| compound | space group | theory | result | experiment |
|---|---|---|---|---|
| boron carbide | #8 | r²SCAN, without spin-orbit coupling, averaged at 300 K, over all directions | direction-averaged hole mass 0.58 m₀ | - |
| hafnon (hafnium silicate) | - | r²SCAN+rVV10, averaged at 300 K | direction-averaged hole mass 2.38 m₀ | - |
| ScCrO3 | Pnma | r²SCAN+U+rVV10, without spin-orbit coupling, averaged at 300 K, over all directions | direction-averaged hole mass 4.93 m₀ | - |
| Sm4O4Se3 | #38 | r²SCAN+rVV10, without spin-orbit coupling, averaged at 300 K, over all directions | direction-averaged hole mass 0.49 m₀ | - |
| Cu2Al2Te3S | #5 | r²SCAN+rVV10, without spin-orbit coupling, averaged at 300 K, over all directions | direction-averaged hole mass 0.49 m₀ | - |
| In2TeS2 | #109 | r²SCAN+rVV10, without spin-orbit coupling, averaged at 300 K, over all directions | direction-averaged hole mass 3.70 m₀ | - |
| ilmenite-type zinc metastannate | #148 | r²SCAN+rVV10, averaged at 300 K | direction-averaged hole mass 3.40 m₀ | - |
| BiSc3S6 | #11 | r²SCAN+rVV10, without spin-orbit coupling, averaged at 300 K, over all directions | direction-averaged hole mass 0.96 m₀ | - |
| Bi3InTa4O16 | P2 | r²SCAN+rVV10, without spin-orbit coupling, averaged at 300 K, over all directions | direction-averaged hole mass 2.84 m₀ | - |
| 2H-silicon carbide | #186 | r²SCAN, averaged at 300 K, over all directions | direction-averaged hole mass 1.20 m₀ | SiC (α, P63mc): hole mass 1 m_e (weighted average) |
| zinc-blende ZnS | - | r²SCAN, averaged at 300 K, over all directions | direction-averaged hole mass 0.76 m₀ | hole mass 0.59 m_e (zincblende, 300 K) |
| potassium lanthanum tungstate | #12 | r²SCAN+rVV10, averaged at 300 K | direction-averaged hole mass 5.70 m₀ | - |
| chalcopyrite CuBSe2 | #122 | r²SCAN, averaged at 300 K, over all directions | direction-averaged hole mass 0.57 m₀ | - |
| HoVO3 | #62 | r²SCAN+rVV10, without spin-orbit coupling, averaged at 300 K, over all directions | direction-averaged hole mass 6.90 m₀ | - |
| Ag2InGaO4 | P2/m | r²SCAN, averaged at 300 K, over all directions | direction-averaged hole mass 1.06 m₀ | - |
| InAlS3 | #169 | r²SCAN+rVV10, averaged at 300 K | direction-averaged hole mass 2.81 m₀ | - |
| barium zincate | #152 | r²SCAN, averaged at 300 K, over all directions | direction-averaged hole mass 4.04 m₀ | - |
| InAlO3 | P63/mmc | r²SCAN+rVV10, averaged at 300 K | direction-averaged hole mass 2.01 m₀ | - |
| chalcopyrite silver gallium sulfide | #122 | r²SCAN, averaged at 300 K, over all directions | direction-averaged hole mass 1.02 m₀ | - |
| zinc-blende ZnSe | F-43m | r²SCAN+rVV10, averaged at 300 K | direction-averaged hole mass 0.64 m₀ | hole mass 0.6 m_e (zincblende, 300 K) |
| Li2BeSiO4 | Pc | r²SCAN+rVV10, averaged at 300 K | direction-averaged hole mass 3.53 m₀ | - |
| MgCd2ZnTe4 | #82 | a calculation of effective masses (r²SCAN on HSE06's structure, without spin-orbit coupling) | direction-averaged hole mass 0.69 m₀; mh* along the lightest direction 0.68 m₀; effective hole mass mh* along the direction of largest mass 0.69 m₀; DOS effective mass md* for holes 1.91 m₀; energy separation to the next band at the valence band maximum 0.00 eV; closest approach in energy of the top valence band to the next lower band around the VBM 0.00 eV | - |
| YBi15O24 | #6 | r²SCAN, averaged at 300 K, over all directions | direction-averaged hole mass 3.99 m₀ | - |
| K3Sc(PO4)2 | #164 | r²SCAN+rVV10, averaged at 300 K | direction-averaged hole mass 4.54 m₀ | - |
| LiGeSbSe3 | #156 | r²SCAN+rVV10, without spin-orbit coupling, averaged at 300 K, over all directions | direction-averaged hole mass 0.60 m₀ | - |
| SrZnSe2 | I-42d | r²SCAN+rVV10, without spin-orbit coupling, averaged at 300 K, over all directions | direction-averaged hole mass 0.50 m₀ | - |
| Sr3Ga3N5 | #2 | r²SCAN+rVV10, without spin-orbit coupling, averaged at 300 K, over all directions | direction-averaged hole mass 1.47 m₀ | - |
| TlIn3Se4 | #97 | r²SCAN, averaged at 300 K, over all directions | direction-averaged hole mass 0.49 m₀ | - |
| Sc4O4Se3 | Amm2 | r²SCAN+rVV10, without spin-orbit coupling, averaged at 300 K, over all directions | direction-averaged hole mass 0.49 m₀ | - |
| PbGe4O9 | C2 | r²SCAN, averaged at 300 K, over all directions | direction-averaged hole mass 4.56 m₀ | - |
| CuAl3As2Se2 | #115 | r²SCAN+rVV10, without spin-orbit coupling, averaged at 300 K, over all directions | direction-averaged hole mass 1.02 m₀ | - |
| ilmenite sodium bismuthate | - | r²SCAN, averaged at 300 K, over all directions | direction-averaged hole mass 11.94 m₀ | - |